First-principles data

Al5In3P4As4 (P1)
functional: SCAN
direction-averaged hole mass mh (harmonic mean): 0.270 m₀

NiAs-type LaI, (11-20) surface plane, 4.0 Å film
functional: DFT-PBE
remark: doubtful: the cell's symmetry or starting geometry may have kept it from a lower structure
average nearest-neighbor distance: 3.371 angstrom
z_max − z_min of the slab's atomic positions: 3.171 angstrom
shortest interatomic distance: 3.371 angstrom

GeSi5 (Imm2), (100) surface plane, 3.9 Å film, hydrogen-capped
functional: DFT-PBEsol
CBM depth below vacuum: 3.05 eV

orthorhombic BaBr2 (Pnma)
functional: B3LYP
calculated maximum gap around the Fermi energy: 5.829 eV
calculated E_gap (HOMO-LUMO): 5.829 eV

HfPtSe3Te (Pm), 2D form, 2 layers
functional: r²SCAN+D3(BJ)
remark: doubtful
WF: 4.99 eV

SnGeSb4Te8 (C2/m)
functional: vdW-DF-cx
ΔHf: -0.16 eV atom⁻¹

MgCoO2 (Pmn21), (100) surface plane, 4.9 Å film
functional: PBE0
remark: not the ground state
largest local spin magnetic moment μ_spin: 2.478 Bohr magnetons

bcc In, (110) surface plane, 5.4 Å film
functional: DFT-PBE
WF: 4.03 eV
experiment: In (tetragonal, In type, I4/mmm): work function = 4.08 eV